PET-MAD-S 1.6 (machine-learned potential) run on GaVC2 in P3m1, #156, biaxial ε∥ = +2.4%, (0001) plane finished: ΔE vs. the undeformed cell = 15.57 meV atom⁻¹, average in-plane stress (tensile positive) = 8.480 GPa
SevenNet-0+D3(BJ) (machine-learned potential) run on Sn2PtS5Se in Cm, #8, biaxial ε∥ = +1%, (100) plane finished: ΔE vs. the undeformed cell = 0.926 meV atom⁻¹, average in-plane stress (tensile positive) = 0.698 GPa